Simulation summary

When monoclinic In3Bi3Te5Se (space group No. 8) is calculated with MACE-MPA-0 (machine-learned potential), the volume per atom is 34.9 Å^3/atom.